Computed values

Task: estimate the PET-OMat-S (machine-learned potential) result for CrAu5 (space group C2/m, monoclinic) (under uniaxial strain of +1% in the [001] direction).
Answer: total energy per atom referenced to zero strain 0.367 meV atom⁻¹ and σ (uniaxial, tension positive) 0.689 GPa

Task: estimate the DFT-r2SCAN result for La2Sc4As2S (space group Cm, monoclinic) (-2.4% biaxial strain parallel to (001), zero out-of-plane strain).
Answer: total energy per atom referenced to zero strain 12.71 meV atom⁻¹ and mean in-plane stress (negative in compression) -3.688 GPa

Task: estimate the DFT-r2SCAN result for Ag4Al3 (space group I4mm, tetragonal) (+2.4% biaxial strain parallel to (001)) (remark: doubtful).
Answer: total energy per atom referenced to zero strain 4.394 meV atom⁻¹

Task: estimate the DFT-PBEsol result for VGe2 (space group P6_222, hexagonal) (+2% biaxial strain parallel to (0001), zero out-of-plane strain).
Answer: total energy per atom referenced to zero strain 11.63 meV atom⁻¹ and mean in-plane stress (negative in compression) 6.264 GPa

Q: What does DFT-PBEsol give for Pb2SnS3 (space group Pmmn, orthorhombic) (-0.5% biaxial strain parallel to (001))?
A: The total energy per atom referenced to zero strain is 0.686 meV atom⁻¹ and the mean in-plane stress (negative in compression) is -0.825 GPa.

Task: estimate the PET-OMat-S (machine-learned potential) result for PbMn2Cl6 (space group P-31m) (+2% uniaxial strain along [0001]).
Answer: total energy per atom referenced to zero strain 0.812 meV atom⁻¹ and σ (uniaxial, tension positive) 0.481 GPa

Task: estimate the SevenNet-0 (machine-learned potential) result for ScCoZn (space group Imma, orthorhombic) (+2% biaxial strain parallel to (100), zero out-of-plane strain).
Answer: total energy per atom referenced to zero strain 8.540 meV atom⁻¹ and mean in-plane stress (negative in compression) 4.297 GPa

Task: estimate the PET-OMAD-S (machine-learned potential) result for Lu2C2N4O (space group C2/c, monoclinic) (-1% biaxial strain parallel to (001)).
Answer: total energy per atom referenced to zero strain 1.233 meV atom⁻¹ and mean in-plane stress (negative in compression) -1.802 GPa

Q: What does DFT-PBEsol give for Ba4Hf3O10 (space group I4/mmm, tetragonal) (under uniaxial strain of -1% in the [001] direction)?
A: The total energy per atom referenced to zero strain is 1.216 meV atom⁻¹ and the σ (uniaxial, tension positive) is -2.423 GPa.

Task: estimate the DFT (LDA) result for Ga2AlPAs2 (space group Imm2, orthorhombic) (-1% biaxial strain parallel to (010)).
Answer: total energy per atom referenced to zero strain 2.287 meV atom⁻¹ and mean in-plane stress (negative in compression) -1.704 GPa

Q: What does MACE-MPA-0 (machine-learned potential) give for Cd2InSbO6 (space group R3, rhombohedral) (under uniaxial strain of +0.75% in the [0001] direction)?
A: The total energy per atom referenced to zero strain is 0.288 meV atom⁻¹ and the σ (uniaxial, tension positive) is 0.951 GPa.

Task: estimate the MS-PBEl result for Al8C2S7O (space group Cm, monoclinic) (+0.75% biaxial strain parallel to (010)).
Answer: total energy per atom referenced to zero strain 0.700 meV atom⁻¹ and mean in-plane stress (negative in compression) 0.850 GPa